trigonal cobalt zinc oxide CoZn5O6 in P3m1, trigonal
functional: HSEsol
largest local spin magnetic moment μ_spin: 2.661 μB

cubic cesium indium gold bromide Cs2InAuBr6 in Fm-3m, cubic
functional: hybrid DFT (HSE06)
theoretical E_gap: 0.00 eV

layered hexagonal AlN in P63/mmc, -0.75% biaxial strain in the (10-10) plane
functional: DFT (r2SCAN)
lowest ω_opt(Γ) (< 0 if imaginary): 298.8 cm-1
⟨ε_∞⟩: 4.288
orientationally averaged refractive index in the long-wavelength limit: 2.071
experiment: unstrained AlN (P63mc): electronic permittivity 4.6; unstrained AlN (wurtzite, P63mc): refractive index 2.2 (300 K)

4H-carborundum, +0.8% uniaxial strain along [1-100]
functional: GFN1-xTB (tight binding)
theoretical minimum direct band gap: 3.102 eV
experiment: unstrained SiC (cubic, F-43m): smallest direct gap 6.0 eV (300 K)

rhombohedral rubidium manganese vanadium oxide RbMnVO4 in R-3, rhombohedral
functional: DFT (r2SCAN)
largest local spin magnetic moment μ_spin: 4.450 μB

cubic sodium cadmium telluride Na2Cd3Te4 in P-43m, cubic, on the lattice of Na2Mg3Te4
functional: PET-OMAD-S (machine-learned potential)
lowest ω_opt(Γ) (< 0 if imaginary): 35.49 cm-1

monoclinic ruthenium nickel germanide RuNiGe2 in P2_1/m, monoclinic, -2.4% biaxial strain in the (001) plane
functional: DFT-LDA
density of states N(E) averaged over approximately E_F ± 0.2 eV: 0.373 states/eV per atom
E(ε) − E(0): 13.24 meV per atom
average in-plane stress (tensile positive): -6.570 GPa

rhombohedral RuNi intermetallic in R-3m, rhombohedral
functional: DFT-LDA
mean atomic volume: 11.8 A^3/atom